First-principles data

When W at the Σ5 (310)[001] symmetric tilt grain boundary in fcc Cu (substituting for Cu, 4.95 solute atoms per nm²) is calculated with r²SCAN + Landauer transport (remark: this method missed its lab check on pure metals' clean boundaries; may not be converged), the specific resistance added to the clean boundary's is 0.816 fΩ m², the specific resistance is 0.968 fΩ m², the mean electron reflection probability is 52.6 % and the Landauer conductance per area is 0.5429 ×10¹⁵ S/m². When Ni at the (10-11)[1-210] symmetric tilt grain boundary in hcp Ru (substituting for Ru, 7.6 solute atoms per nm²) is calculated with PBEsol + Landauer transport (remark: the same calculation in r2SCAN missed its lab check on pure metals' clean boundaries; may not be converged), the specific resistance added to the clean boundary's is 0.084 fΩ m², the specific resistance is 0.368 fΩ m², the mean electron reflection probability is 37.3 % and the Landauer conductance per area is 1.013 ×10¹⁵ S/m². When interstitial H at the Σ3 (111)[1-10] symmetric tilt grain boundary in CsCl-type NiAl (1.76 solute atoms per nm²) is calculated with r²SCAN + Landauer transport (remark: this method missed its lab check on pure metals' clean boundaries; may not be converged), the specific resistance added to the clean boundary's is 0.006 fΩ m², the specific resistance is 0.705 fΩ m², the mean electron reflection probability is 43.2 % and the Landauer conductance per area is 0.6132 ×10¹⁵ S/m². We ran LAK + Landauer transport on Mg at the Σ5 (310)[001] symmetric tilt grain boundary in bcc Mo (substituting for Mo, 3.19 solute atoms per nm²) (remark: the same calculation in r2SCAN missed its lab check on pure metals' clean boundaries; may not be converged) and found that its specific resistance added to the clean boundary's is 0.383 fΩ m², its specific resistance is 1.09 fΩ m², its mean electron reflection probability is 56.2 % and its Landauer conductance per area is 0.5179 ×10¹⁵ S/m².